HSE06 hybrid DFT run on Ca1 O3 Zr1 in Cmcm, #63 finished: calculated direct band gap = 5.23 eV
r2SCAN meta-GGA run on AlB2-type NbB2 in P6/mmm, (10-11) surface finished: surface energy = 1.80 J/m^2
r2SCAN meta-GGA run on Bi6VO12 in R-3 finished: crystal density = 8.90 g/cm³, decomposition energy ΔEd (compound minus competing phases) = 103 meV atom⁻¹, atomisation energy per atom = 4.19 eV per atom, DOS at EF = 0.43 per eV per atom
a fit to the RPA's screening (on r²SCAN's bands) run on O6 Pb2 Ti1 Zr1 in P4mm, #99 finished: reciprocal screening length = 1.38 Å⁻¹